DFT results

bare Co(0001) surface, surface Co atom (bonded to 2 H and 9 Co; 0.1 Å above the adsorbate-free surface's top heavy atom) beside reacted AsH3 (split into As (on Co) and 3 × H (on Co)), adsorption density 1.19 nm⁻² by r2SCAN on r2SCAN+rVV10 geometries (remark: other products may be lower) => Bader charge of Co (ground state) 0.14 e, Bader charge of Co (with the core hole, counting its charge) 0.01 e, local spin moment of Co (ground state) 1.74 μB, local spin moment of Co (with the core hole) 0.40 μB
bare CoSi2(111), ending in a Si-Co-Si trilayer, surface Co atom (bonded to 7 Si, and to C of the adsorbate; 0.4 Å below the adsorbate-free surface's top heavy atom) beside intact adsorbed CF2, coverage 0.91 per nm² by r2SCAN on r2SCAN+rVV10 geometries (remark: at best metastable, as a reacted form is lower) => Bader charge of Co (ground state) -0.73 e, Bader charge of Co (with the core hole, counting its charge) -0.53 e